theta-aluminium oxide [C2/m] (under biaxial strain of +2% in the (001) plane, other dimensions fixed) was studied in rigid-ion Morse (force field), where its energy difference ΔE with respect to the unstrained lattice equals 10.26 meV atom⁻¹ and its average in-plane normal stress (+ tensile, − compressive) equals 8.925 GPa.

Within PET-OMAD-S (machine-learned potential), 24R-silicon carbide [R3m] (-1.5% isotropic strain within the (0001) plane) is found to have an energy difference ΔE with respect to the unstrained lattice of 8.522 meV atom⁻¹ and an average in-plane normal stress (+ tensile, − compressive) of -9.009 GPa.

CdZnSe$_{2}$ [P3m1] (+1% isotropic strain within the (0001) plane) was studied in GGA-PBEsol, where its energy difference ΔE with respect to the unstrained lattice equals 1.264 meV atom⁻¹ and its average in-plane normal stress (+ tensile, − compressive) equals 0.942 GPa.

Hf$_{4}$C$_{3}$N [R-3m] (+0.5% isotropic strain within the (0001) plane) was studied in PET-OMAD-S (machine-learned potential), where its energy difference ΔE with respect to the unstrained lattice equals 0.872 meV atom⁻¹ and its average in-plane normal stress (+ tensile, − compressive) equals 2.325 GPa.

Within SevenNet-0 (machine-learned potential), KLi$_{2}$AuO$_{2}$ [I4mm] (uniaxial [110] strain of +1.5%) is found to have an energy difference ΔE with respect to the unstrained lattice of 0.689 meV atom⁻¹ and a σ$_{uniaxial}$ (tensile > 0) of 0.965 GPa.

Within PET-OMat-S (machine-learned potential), Fe$_{2}$Co$_{4}$PbSi [R-3m] (+1% isotropic strain within the (0001) plane) is found to have an energy difference ΔE with respect to the unstrained lattice of 2.018 meV atom⁻¹ and an average in-plane normal stress (+ tensile, − compressive) of 2.542 GPa.

Within PET-OMAD-S+D3(BJ) (machine-learned potential), BiSb$_{5}$Te$_{6}$ [P3m1] (+0.8% isotropic strain within the (0001) plane) is found to have an energy difference ΔE with respect to the unstrained lattice of 0.467 meV atom⁻¹ and an average in-plane normal stress (+ tensile, − compressive) of 0.317 GPa.

LN [Pna2$_{1}$] (+2.4% isotropic strain within the (001) plane) was studied in MACE-MPA-0+D3(BJ) (machine-learned potential), where its energy difference ΔE with respect to the unstrained lattice equals 7.804 meV atom⁻¹ and its average in-plane normal stress (+ tensile, − compressive) equals 4.765 GPa.

Within PET-OMAD-S (machine-learned potential), HfPtGe$_{2}$ [Pmn2$_{1}$] (+1% isotropic strain within the (001) plane) is found to have an energy difference ΔE with respect to the unstrained lattice of 1.341 meV atom⁻¹ and an average in-plane normal stress (+ tensile, − compressive) of 1.135 GPa.

Within MACE-MPA-0 (machine-learned potential), Li$_{3}$Mn$_{3}$SbO$_{8}$ [C2/m] (+1.2% isotropic strain within the (001) plane) is found to have an energy difference ΔE with respect to the unstrained lattice of 1.748 meV atom⁻¹ and an average in-plane normal stress (+ tensile, − compressive) of 2.042 GPa.

C16 Zr$_{2}$Ni (uniaxial [100] strain of -1.5%) was studied in EAM (force field), where its energy difference ΔE with respect to the unstrained lattice equals 0.549 meV atom⁻¹ and its σ$_{uniaxial}$ (tensile > 0) equals -0.644 GPa.

Within GFN1-xTB (tight binding), HfTi$_{3}$O$_{8}$ [Cm] (under biaxial strain of -3.6% in the (001) plane, other dimensions fixed) is found to have an energy difference ΔE with respect to the unstrained lattice of 30.21 meV atom⁻¹ and an average in-plane normal stress (+ tensile, − compressive) of -13.10 GPa.

Ge$_{7}$Si$_{3}$ [R3m] (+1.5% isotropic strain within the (0001) plane) was studied in GFN1-xTB (tight binding), where its energy difference ΔE with respect to the unstrained lattice equals 4.783 meV atom⁻¹ and its average in-plane normal stress (+ tensile, − compressive) equals 2.091 GPa.

Within GFN1-xTB (tight binding), rock-salt silver(I) iodide (+0.8% isotropic strain within the (001) plane) is found to have an energy difference ΔE with respect to the unstrained lattice of 1.189 meV atom⁻¹ and an average in-plane normal stress (+ tensile, − compressive) of 0.793 GPa.

Ge$_{2}$SiN$_{4}$ [P2$_{1}$/m] (-0.75% isotropic strain within the (001) plane) was studied in SevenNet-l3i5 (machine-learned potential), where its energy difference ΔE with respect to the unstrained lattice equals 1.474 meV atom⁻¹ and its average in-plane normal stress (+ tensile, − compressive) equals -2.591 GPa.

Within PET-MAD-S 1.6+D3(BJ) (machine-learned potential), tungsten disulphide [P6$_{3}$/mmc] (under biaxial strain of +3% in the (0001) plane, other dimensions fixed) is found to have an energy difference ΔE with respect to the unstrained lattice of 33.22 meV atom⁻¹ and an average in-plane normal stress (+ tensile, − compressive) of 9.421 GPa.

Cd$_{5}$ZnSSe$_{5}$ [Cm] (uniaxial [010] strain of -1.2%) was studied in PET-OMat-S (machine-learned potential), where its energy difference ΔE with respect to the unstrained lattice equals 0.644 meV atom⁻¹ and its σ$_{uniaxial}$ (tensile > 0) equals -0.600 GPa.

Within GGA-PBEsol, Hf$_{2}$ZrNbO$_{8}$ [Pmm2] (under biaxial strain of +1.6% in the (001) plane, other dimensions fixed) is found to have an energy difference ΔE with respect to the unstrained lattice of 10.17 meV atom⁻¹ and an average in-plane normal stress (+ tensile, − compressive) of 9.527 GPa.

2H-copper(I) aluminate [P6$_{3}$/mmc] (+2% isotropic strain within the (0001) plane) was studied in CHGNet 0.3.0 (machine-learned potential), where its energy difference ΔE with respect to the unstrained lattice equals 6.135 meV atom⁻¹ and its average in-plane normal stress (+ tensile, − compressive) equals 4.699 GPa.

Within MACE-MPA-0 (machine-learned potential), MnCoPdNi [Pmm2] (+1.5% biaxial strain in the (100) plane) is found to have an energy difference ΔE with respect to the unstrained lattice of 5.769 meV atom⁻¹ and an average in-plane normal stress (+ tensile, − compressive) of 4.725 GPa.

Within PET-MAD-S 1.6 (machine-learned potential), HgZnTe$_{2}$ [R3m] (+1.2% isotropic strain within the (0001) plane) is found to have an energy difference ΔE with respect to the unstrained lattice of 2.113 meV atom⁻¹ and an average in-plane normal stress (+ tensile, − compressive) of 0.886 GPa.

Within PET-MAD-S 1.6+D3(BJ) (machine-learned potential), Janus SnSSe ([11-20] axis strained by +3.6%, remaining dimensions unchanged) is found to have an energy difference ΔE with respect to the unstrained lattice of 10.56 meV atom⁻¹ and a σ$_{uniaxial}$ (tensile > 0) of 3.644 GPa.

Si$_{7}$Ge [P-43m] (-1.2% isotropic strain within the (001) plane) was studied in GGA-PBEsol, where its energy difference ΔE with respect to the unstrained lattice equals 3.068 meV atom⁻¹ and its average in-plane normal stress (+ tensile, − compressive) equals -2.031 GPa.

Within GGA-PBEsol, cubic potassium niobium oxide (+2.25% isotropic strain within the (001) plane) is found to have an energy difference ΔE with respect to the unstrained lattice of 16.66 meV atom⁻¹ and an average in-plane normal stress (+ tensile, − compressive) of 9.222 GPa.